r2SCAN+rVV10 predicts that C7H6N4O2 (P21/c, #14) has a m_e* (DOS) of 2.1 m_e, an effective conduction band density of states (300 K) of 7.6e+19 per cm³, a gap to the next-higher conduction band of 0.00 eV, an effective hole mass of 3.4 m_e, a hole DOS effective mass of 3.2 m_e and a 300 K effective density of valence-band states N_V of 1.4e+20 per cm³.
r2SCAN+rVV10 predicts that Rb2Bi2NpS6 (C2/m, #12) has a m_e* (DOS) of 15 m_e, an effective conduction band density of states (300 K) of 1.5e+21 per cm³, a separation between the lowest conduction band and the next one of the same spin of 0.00 eV, an effective hole mass of 1.7 m_e, a hole DOS effective mass of 2.3 m_e and a 300 K effective density of valence-band states N_V of 8.9e+19 per cm³.
r2SCAN+rVV10 predicts that KMgAuSe2 (Cmme, #67) has a m_e* (DOS) of 0.59 m_e, an effective conduction band density of states (300 K) of 1.1e+19 per cm³, a gap to the next-higher conduction band of 0.17 eV, an effective hole mass of 0.90 m_e, a hole DOS effective mass of 2.0 m_e and a 300 K effective density of valence-band states N_V of 6.9e+19 per cm³.
r2SCAN+rVV10 gives RbScSnI6 (P312, #149) a m_e* (DOS) of 15 m_e, an effective conduction band density of states (300 K) of 1.5e+21 per cm³, a gap to the next-higher conduction band of 0.00 eV, an effective hole mass of 4.7 m_e, a hole DOS effective mass of 6.3 m_e and a 300 K effective density of valence-band states N_V of 3.9e+20 per cm³.